RPBE at r²SCAN's lattice run on α-quartz SiO2 (space group P3221), C on Si's site next to interstitial Cu, charge 0, C1 symmetry, local vibrational mode: the highest of 3, mainly a stretch of O-C (remark: its lab check passed, but had no case like this) finished: harmonic frequency ω = 1374 cm-1